Computed values

We ran r2SCAN on cleavage along the (10-11) plane of Mg (magnesium metal) (P6$_3$/mmc) (interlayer spacing 2.02 Å at the cleavage plane) and found that its rigid-body separation energy E$_{sep}$ at a crack opening of 0.15 Å is 0.028 J/m2, its rigid-body separation energy E$_{sep}$ at a crack opening of 0.3 Å is 0.101 J/m2, its rigid-body separation energy E$_{sep}$ at a crack opening of 0.45 Å is 0.203 J/m2, its rigid-body separation energy E$_{sep}$ at a crack opening of 0.6 Å is 0.321 J/m2, its rigid-body separation energy E$_{sep}$ at a crack opening of 0.74 Å is 0.437 J/m2 and its rigid-body separation energy E$_{sep}$ at a crack opening of 0.8 Å is 0.487 J/m2.